Task: estimate the SevenNet-0 (machine-learned potential) result for In2Ga2AlN5 (space group R3m) (remark: without LO-TO splitting).
Answer: highest optical phonon frequency at Γ 628 1/cm

Task: estimate the r²SCAN result for Ge2Ga2Te5 (space group P-3m1).
Answer: Fermi-level density of states 0.381 states/eV per atom

Q: What does SevenNet-l3i5 (machine-learned potential) give for TiO2 (space group P42/nmc) (on the lattice of HfO2) (remark: without LO-TO splitting)?
A: The highest optical phonon frequency at Γ is 521 1/cm.
Experimentally, unstrained TiO2 (rutile, P42/mnm) has a highest zone-centre phonon of 826 cm⁻¹ (single crystal, B2g mode).

Task: estimate the GGA-PBEsol result for an ultrathin sheet of Hf$_{3}$TiSSe$_{7}$.
Answer: formation energy -1.28 eV/atom

Task: estimate the AM05 result for SnSi$_{2}$ (space group C2/m).
Answer: density of electronic states g(E) within roughly 0.4 eV on either side of the Fermi level 0.138 states/eV per atom

Task: estimate the SevenNet-l3i5 (machine-learned potential) result for AlGaSb$_{2}$ (space group P4/mmm).
Answer: lowest q = 0 optical phonon frequency ν$_{opt}$ (minus sign if imaginary) 29.56 1/cm

Task: estimate the GGA-PBEsol result for SnSi$_{3}$CGe$_{3}$ (space group Amm2) (-1% [010] uniaxial strain).
Answer: density of electronic states g(E) within roughly 0.2 eV on either side of the Fermi level 0.242 states/eV per atom

Q: What does LDA give for TaNb2N3 (space group P-3m1)?
A: The density of electronic states g(E) within roughly 0.2 eV on either side of the Fermi level is 0.453 states/eV per atom.